Ni$_{3}$CuSr$_{2}$P$_{4}$ in P$\bar{4}$m2 by WC -> electronic density of states near the Fermi level (within about 0.2 eV) 0.465 states/eV per atom
Sn$_{4}$CuAg$_{4}$Au in Pm, +2% biaxial strain parallel to (001), zero out-of-plane strain by DFT (r2SCAN) (remark: doubtful) -> electronic density of states near the Fermi level (within about 0.2 eV) 0.301 states/eV per atom
Co4PtPd2Ni3 in P4mm, at 15 GPa by DFT (r2SCAN) -> electronic density of states near the Fermi level (within about 0.2 eV) 0.826 states/eV per atom, spin polarization near the Fermi level -62.07 %, largest single-site spin moment (m$_{max}$) 2.050 Bohr magnetons
VHfS$_{3}$Te in P3m1, ε$_{biax}$ = +3% in the (0001) plane by DFT (r2SCAN) -> electronic density of states near the Fermi level (within about 0.2 eV) 0.371 states/eV per atom, spin polarization near the Fermi level 80.94 %, largest single-site spin moment (m$_{max}$) 1.551 Bohr magnetons
LaPt4Si in Cmmm by AM05 -> electronic density of states near the Fermi level (within about 0.2 eV) 0.443 states/eV per atom
AgAuEr in I4mm by hybrid DFT (HSE06) -> electronic density of states near the Fermi level (within about 0.2 eV) 0.297 states/eV per atom, spin polarization near the Fermi level -0.50 %, largest single-site spin moment (m$_{max}$) 3.021 Bohr magnetons
TiRhCu2 in I4/mmm, -1.5% uniaxial strain along [100] by BLYP -> electronic density of states near the Fermi level (within about 0.2 eV) 0.474 states/eV per atom, mean Fermi speed 3.513 10⁵ m/s, strain energy 0.877 meV atom⁻¹, axial stress under uniaxial loading (tensile positive) -1.347 GPa
Fe$_{4}$USi$_{4}$ in I4/m, ε$_{biax}$ = +1.2% in the (001) plane by HISS (remark: not the ground state) -> electronic density of states near the Fermi level (within about 0.2 eV) 0.188 states/eV per atom, spin polarization near the Fermi level -20.76 %, largest single-site spin moment (m$_{max}$) 2.018 Bohr magnetons
RuNiSmGe$_{2}$ in I$\bar{4}$m2, P = 4.5 GPa by optB88-vdW+U+SOC -> electronic density of states near the Fermi level (within about 0.2 eV) 0.870 states/eV per atom, largest single-site spin moment (m$_{max}$) 5.276 Bohr magnetons, largest single-atom μ$_{orb}$ (magnitude) 1.478 Bohr magnetons
Ag$_{2}$S$_{3}$ in R$\bar{3}$m by r²SCAN+D4 -> electronic density of states near the Fermi level (within about 0.2 eV) 0.448 states/eV per atom
GaIn$_{3}$N$_{3}$Sb in Amm2 by DFT (r2SCAN) -> electronic density of states near the Fermi level (within about 0.2 eV) 0.103 states/eV per atom, polycrystalline shear modulus in the Voigt-Reuss-Hill approximation 34.75 GPa, polycrystalline Young's modulus (Hill) 92.43 GPa, ν$_{VRH}$ 0.330, aggregate compressional wave velocity V$_{P}$ 4.607 km s⁻¹, transverse acoustic velocity v$_{T}$ in polycrystalline form 2.322 km s⁻¹
AlPd$_{3}$ in Pm$\bar{3}$m by N12-SX -> electronic density of states near the Fermi level (within about 0.2 eV) 0.512 states/eV per atom, mean Fermi speed 6.013 10⁵ m/s